Compound & Case & Method & Remark & Harmonic frequency [cm-1] & Harmonic freq. (deuterated, H → D) [cm-1] \\
\hline
a-SiO$_2$ (4.1 OH/nm²) & band of the O-H stretch of hydrogen-bonded OH bonded to Si (the lower in wavenumber of 2 such; one mode per cell) at the reacting site before the step O-H* + (O)2Hf(C5H5)(NMe2)* → (O)3Hf(C5H5)* + HNMe2 (earlier: HfCp(NMe2)3 binds at O-H and loses NMe2 as HNMe2, then the grafted group loses NMe2 as HNMe2 to another O-H), 1.5 nm² cell & r2SCAN+rVV10 & such values missed their lab check in r2SCAN+rVV10; one small patch, and a learned potential made the glass & 3409 & 2485 \\